Computed values

formula, symmetry, method, result
EuBi2, I41/amd, r²SCAN+rVV10, states at the Fermi level 0.47 per eV per atom
ScPtP, Pnma, r2SCAN meta-GGA, "electrons per atom (filled shells, Sc 3d) 2.0; band centre from the Fermi level (filled shells, Sc 3d) -3.13 eV; electrons per atom (filled shells, Pt 5d) 8.8; band centre from the Fermi level (filled shells, Pt 5d) -4.39 eV; electrons per atom (filled shells, P 3p) 3.9; band centre from the Fermi level (filled shells, P 3p) -4.97 eV"